Calculated properties

amorphous ternary oxide containing gallium and zinc in a mole ratio of 2 to 1, O atom (bonded to 2 Ga and 1 Zn at 1.82 to 1.95 Å), quenched, defect-free, sample ID 4; r2SCAN meta-GGA (remark: such values missed their lab check; a learned potential made the glass); C_Q (e²qQ/h) of ¹⁷O 5.69 MHz; EFG asymmetry parameter η 0.38
amorphous ternary oxide containing gallium and zinc in a mole ratio of 1 to 1, O atom (bonded to 3 Ga; 2.81 Å from the defect) at an O vacancy (charge 0; the missing O was bonded to 2 Ga and 1 Zn; nearest metals Ga at 1.7 Å, Zn at 1.9 Å, Ga at 2.9 Å, Ga at 3.0 Å and Ga at 3.6 Å); LAK on r²SCAN geometries (remark: such values missed their lab check; a learned potential made the glass; includes a lasting rearrangement of the glass); C_Q (e²qQ/h) of ¹⁷O 5.30 MHz
amorphous In-Ga-Zn oxide (In:Ga:Zn = 3:2:1), O atom (bonded to 4 In; 3.77 Å from the defect) at interstitial H (charge +1; as a hydroxyl; nearest metals Ga at 2.2 Å, Ga at 2.4 Å, Zn at 2.5 Å, In at 3.0 Å and In at 3.0 Å); HSE06 on r²SCAN geometries (remark: such values missed their lab check; a learned potential made the glass; the sign means little, as η is near 1); C_Q (e²qQ/h) of ¹⁷O 2.54 MHz
a-InGaZnO (In:Ga:Zn = 1:4:1), O atom (bonded to 1 In, 1 Ga and 1 Zn; 3.69 Å from the defect) at interstitial H (charge +1; as a hydroxyl; nearest metals Ga at 2.3 Å, In at 2.5 Å, In at 2.5 Å, Ga at 2.6 Å and Ga at 2.8 Å); r2SCAN meta-GGA (remark: such values missed their lab check; a learned potential made the glass); C_Q (e²qQ/h) of ¹⁷O 4.79 MHz; EFG asymmetry parameter η 0.89